Simulation summary

| formula | space group | method | θ<sub>D</sub> from the mean sound velocity [K] |
|---|---|---|---|
| hexagonal Ba1 Mg1 Se2 | P6<sub>3</sub>/mmc | PBEsol | 243.5 |